Calculated properties

Q: What does hybrid DFT (HSE06) give for BaRh3Sn2 (space group P6/mmm, hexagonal) (-2% isotropic strain within the (11-20) plane)?
A: The theoretical bandgap is 0.00 eV.

Q: What does HSE12s give for MgNi2B2 (space group I4/mmm, tetragonal)?
A: The bulk modulus B is 195 GPa.

Task: estimate the hybrid DFT (HSE06) result for Fe6BSi2 (space group P-62m, hexagonal) (+3% biaxial strain parallel to (0001), zero out-of-plane strain).
Answer: density of states within about 0.2 eV of the Fermi energy 0.318 states/eV per atom, spin polarization P close to the Fermi level -12.68 %, max. atomic spin moment m_s 2.864 μB, E_strain 24.07 meV atom⁻¹ and mean in-plane stress (negative in compression) 9.973 GPa

Task: estimate the DFT-PBEsol result for CoPtCu5 (space group Cm, monoclinic) (+1% isotropic strain within the (001) plane).
Answer: V/N 12.0 Å3/atom